DFT results

compound & symmetry & method & incompressibility [GPa] \\
\hline
In2Ta3S6 & R32 & DFT (r2SCAN) & 34 \\
Rb₂GeP₂ & #72 & r²SCAN+rVV10 & 25 \\
Li₄FeSi₂O₇ & #9 & r²SCAN+U & 88 \\
LaZn₂PN₄ & #121 & r²SCAN+rVV10 & 171 \\
Tl₂Ni₃F₈ & #166 & r²SCAN+U & 31 \\
Zr₂NiAs₂ & #194 & r²SCAN+rVV10 & 151 \\
B2 RuGa & Pm-3m & DFT (r2SCAN) & 227 \\
NiGeTeO₆ & #102 & r²SCAN+U & 212 \\